Compound; Symmetry; Case; Theory; Remark; Result
gas-phase dissociative ionization e⁻ + SbMe2(NHMe) → SbMe2⁺ + NHMe + 2 e⁻; -; -; CCSD(T)//ωB97X-D3(BJ); not checked against measurements; thermochemical threshold energy at 0 K 10.03 eV
Lu5In3; P63/mcm; r2SCAN structure; HSE06 + Boltzmann transport with a constant relaxation time; "the same calculation in r2SCAN missed its lab check on Hall coefficients for a constant mean free path; a lower, magnetic state may exist; a component's sign depends on the scattering that is assumed"; "ordinary weak-field Hall coefficient at 295 K (negative if electron-like) (field along a) -2.75 ×10⁻¹⁰ m³/C; ordinary weak-field Hall coefficient at 295 K (negative if electron-like) (field along c) 0.625 ×10⁻¹⁰ m³/C; ordinary weak-field Hall coefficient at 295 K (negative if electron-like) (averaged over directions) -1.63 ×10⁻¹⁰ m³/C"
TiO₂(101) (anatase, clean surface); -; ordered monolayer of the sulfonic acid C18H38O3S (R-SO3H → RSO3* + H*, R = octadecyl, H* on a surface anion); rev-vdW-DF2; "not checked against measurements; a small difference, which magnifies errors"; "reaction energy per added molecule (on going from 2.58 to 3.45 per nm², negative if favourable) -2.9 eV; reaction energy per added molecule (on going from 3.45 to 5.17 per nm², negative if favourable) -2.4 eV"
(110) surface of silicon with every outermost atom terminated by a single hydrogen atom; -; etch step (*Si)(*SiH)2SiH + HCl(g) → (*Si)(*SiH)2SiCl + H2(g) (HCl replacing H), lateral cell size: 1.25 nm²; RPBE//r²SCAN+rVV10; "r2SCAN+rVV10 missed its lab check on barriers; includes a rearrangement after desorption"; overall barrier (largest rise from any state to a later one, desorption included) 1.52 eV
gas-phase dissociative ionization e⁻ + SiEtF3 → SiEtF2 + F⁺ + 2 e⁻; -; -; r²SCAN-D4//ωB97X-D3(BJ); not checked against measurements; thermochemical threshold energy at 0 K 24.40 eV
Cu(111)/Si-terminated 3C-SiC(111) coincidence interface containing Zr; -; A = 0.72 nm² per solute, coincidence lattice of 13:9 surface meshes, azimuthal rotation 13.9°, SiC strained by -1.4% and -1.4%; RPBE; "not checked against measurements; an idealized interface, with no sites tried inside the SiC"; segregation energy from a substitutional site in bulk Cu (negative if bound) (most stable site) -1.04 eV
gas-phase reaction TiCp(NMe2)3 + H2 → TiH(NMe2)3 + CpH; -; -; PBE0-D3(BJ); not checked against measurements; "activation enthalpy at 298 K (one step, from separated reactants) 177.7 kJ/mol; activation entropy at 298 K and 1 bar (one step, from separated reactants) -107 J/(mol K)"
clean (100) surface of TiN; -; "reaction [C5H7O2]* + WCl5 → Cl* + [C5H7O2]WCl4* at a full inhibitor layer of acetylacetone (enol) (bound by Hacac → C5H7O2* + ½ H2; 3.4 per nm²), 1.78 nm² periodic slab model"; r²SCAN+rVV10; -; "reacting W-O distance at the transition state 2.51 Å; reacting Cl-Ti distance at the transition state 2.50 Å; reacting W-Cl distance at the transition state 2.66 Å"
the aqueous cleavage of the Si-N bond of SiH2(NH2)-NHSiH3 (a cluster model of hydrogen-rich nitride or polysilazane) by F⁻; -; 3 further explicit waters, etchant at 1 mol/L, associative path; ωB97M-V/SMD//B3LYP-D4; this method missed its lab check; "electronic energy of the reactant complex relative to the separated reactants -38.6 kJ/mol; electronic energy of the first transition state relative to the separated reactants (Si-F forms) -23.3 kJ/mol; electronic energy of the first intermediate relative to the separated reactants (adduct) -48.8 kJ/mol; electronic energy of the second transition state relative to the separated reactants (H transfer) -20.4 kJ/mol; electronic energy of the second intermediate relative to the separated reactants (adduct) -43.2 kJ/mol; electronic energy of the third transition state relative to the separated reactants (Si-O forms) -9.2 kJ/mol"
hydroxylated α-Al2O3(0001), with 15.3 bridging OH per nm²; -; recoil ejection of OH from the surface, T = 0 K, supercell area 1.37 nm², one trajectory following a 8.56 eV outward normal recoil of the whole OH species, with its O atom 0.86 Å deeper than the topmost atom and 2 O–Al bonds to the surface; r²SCAN molecular dynamics; the fragment may still share charge with the slab where its flight was stopped; "force pulling the OH back (at 49.03 fs) 0.80 eV/Å; force pulling the OH back (at 57.86 fs) 0.70 eV/Å"
SiH₃CH₂CHCH₂* on Si-terminated IrSi(011) (setting with b < a < c); -; -; detailed balance with unit sticking on rev-vdW-DF2; "this method missed its lab check on binding energies; a pose with a barely broken bond is lower; some starts fell apart, so it may be short-lived"; "log10 of the desorption rate constant in s⁻¹ (200 °C) 5.8; log10 of the desorption rate constant in s⁻¹ (300 °C) 8.0; log10 of the desorption rate constant in s⁻¹ (400 °C) 9.4"
SiCl/Rh(111) adsorption system; -; -; r²SCAN+rVV10//rev-vdW-DF2; "the same calculation in rev-vdW-DF2 missed its lab check; the slab's lower magnetic state isn't used"; formation energy (against SiH4(g), HCl(g) and H2(g)) -3.07 eV
single aluminum atom on the (100) face of copper; -; -; transition-state theory on RPBE with r²SCAN+rVV10's prefactor; "the same calculation in r2SCAN+rVV10 missed its lab check on barriers; the prefactor is assumed, and may be tenfold off"; "rate per path of exchange with a surface atom (25 °C) 1100 s⁻¹; rate per path of exchange with a surface atom (100 °C) 100000 s⁻¹; rate per path of exchange with a surface atom (250 °C) 1.7e+07 s⁻¹; rate per path of exchange with a surface atom (400 °C) 3e+08 s⁻¹"
gaseous Ti(C5Me5)(OMe)2; -; name: dimethoxo(pentamethylcyclopentadienyl)titanium; ωB97X-D3(BJ); -; "shortest Ti-C distance (center to ligand) 2.323 Å; longest Ti-C distance (center to ligand) 2.343 Å; Ti-O distance (center to ligand) 1.820 Å; C5Me5-Ti-O angle 123 degrees; O-Ti-O angle 114 degrees"
additional Cl atom in a-Ti₃₇Al₂₇C₃₆; -; in one cell, at the highest saddle of the easiest endless path, with nearby atoms Al 2.35, Al 2.44, Ti 2.46, Ti 2.47, Ti 2.86 Å away; r²SCAN; "a learned potential made the glass; no mode is imaginary here, as the unstable one also moves the host"; "vibrational frequency of Cl in the fixed host (lowest of three modes) 198 cm⁻¹; vibrational frequency of Cl in the fixed host (middle of three modes) 248 cm⁻¹; vibrational frequency of Cl in the fixed host (highest of three modes) 281 cm⁻¹"
a free-standing (001) film of 4 cation layers cut from polar orthorhombic (Pca21) ZrO2; -; polar axis c, 1×2 cell, with 1 × (O²⁻ added on the positive face and O²⁻ taken off on the negative face) per 53 Å² cell; HSE06 on r²SCAN+rVV10 geometries; "not checked against measurements; it may have no barrier to the lower form; only metastable; the k-mesh can miss a band edge"; "ionisation energy (polarization's positive face) 7.15 eV; ionisation energy (polarization's negative face) 8.04 eV; electron affinity (polarization's positive face) 2.86 eV; electron affinity (polarization's negative face) 3.75 eV; calculated band gap (counting any surface states) 4.29 eV"
α-cristobalite SiO₂(101) at a single-silanol coverage of 4.9 groups/nm²; -; "etch step (*O)3GeF + HF(g) + H2O(g) → (*O)2GeF2 + *OH + H2O(g) (HF breaking the Ge-O back bond, with H2O as the proton's relay; Ge in place of the reacting Si atom), lateral cell size: 1.63 nm²"; HSE06-D3(BJ)//r²SCAN+rVV10; the saddle covers only a later part of the step; calculated gap of the thin slab with its surface states (at the transition state) 7.09 eV
5-atom Ru nanocluster on β-Si₃N₄(101̄0) whose surface holds 4.5 NH₂ and 4.5 NH per nm²; -; without surface reaction; PBEsol; "the same calculation in r2SCAN+rVV10 missed its lab check; may include a change of the surface itself; an atom lies within the surface; a lower flat form between the capping groups may have been missed; rests on an intact structure that is metastable against reacting with the surface; the flat form isn't level"; energy of the heaped or upright form less the flat-lying form -4.26 eV
amorphous HfO₂ with 6.7 OH per 100 Å² of surface; -; "reaction O-H* + HfCp2Me2 → O-Hf(C5H5)2Me* + CH4 (HfCp2Me2 = bis(cyclopentadienyl)dimethylhafnium) at a full inhibitor layer of aniline (bound by aniline + OH* → C6H6N* + H2O; 4.2 per nm²), in-plane cell area 1.19 nm², pressure of the gas 10 Pa"; transition-state theory on ωB97M-V//r²SCAN+rVV10; "not checked against measurements; from a constrained structure, not a true saddle; one patch of a glass that a learned potential made; the final products' energy is unknown; with estimated vibrations"; "log10 of the net rate per site in s⁻¹, ignoring competing reactions (150 °C) -64.3; log10 of the net rate per site in s⁻¹, ignoring competing reactions (250 °C) -52.5; log10 of the net rate per site in s⁻¹, ignoring competing reactions (350 °C) -44.5"
clean C(100)-(2×1) surface of diamond, with symmetric dimers, after uptake of 15.8 H atoms/nm²; -; removal of one surface atom as CH4(g), in-plane supercell area: 1.01 nm2; RPBE//r²SCAN+rVV10; "not checked against measurements; an upper bound; r2SCAN+rVV10's magnetism here may be an artefact"; removal energy (at the easiest site found, with any ligands taken from the surface) 7.75 eV
zinc-blende indium(III) phosphide; -; interstitial H atom adjacent to a P-site vacancy, charge +2, atom: P with 4 In at 2.51 to 2.60 Å, 4.2 Å from the defect; r²SCAN ΔSCF; "such values missed their lab check, which had only other elements; one k-point can split like atoms by about 0.3 eV"; "core-level P 2p binding-energy shift (relative to the perfect crystal) 0.62 eV; initial-state part of the P 2p shift (relative to the perfect crystal) 0.65 eV; final-state (screening) part of the P 2p shift (relative to the perfect crystal) -0.03 eV"
IrO(acac)* on Ir(211); -; acac: acetylacetonate; r²SCAN+rVV10//rev-vdW-DF2; the same calculation in rev-vdW-DF2 missed its lab check; formation energy (against Ir(s), CH4(g), H2O(g) and H2(g)) 4.35 eV
O vacancy in amorphous In–Ga–O with a cation ratio In:Ga of 1:2; -; 180-atom cell, configuration 8; HISS + transition-state theory with r²SCAN prefactors; "a learned potential made the glass; not checked against measurements; corrected for the glass's own relaxation; a lower path may be missing"; "log10 of the defect's diffusivity in cm²/s (at 100 °C, Fermi level at the conduction band minimum, with trapping at charge 0) -34.2; log10 of the defect's diffusivity in cm²/s (at 200 °C, Fermi level at the conduction band minimum, with trapping at charge 0) -27.1; log10 of the defect's diffusivity in cm²/s (at 300 °C, Fermi level at the conduction band minimum, with trapping at charge 0) -22.5; log10 of the defect's diffusivity in cm²/s (at 400 °C, Fermi level at the conduction band minimum, with trapping at charge 0) -19.2"
chlorine interstitial (Cl_i) in a-In-Ga-Zn-O with In:Ga:Zn = 5:1:3; -; mean across sites, EF at CBM, reservoir ½Cl₂; HISS; "a learned potential made the glass; not checked against measurements"; formation energy (charge -1) -0.94 eV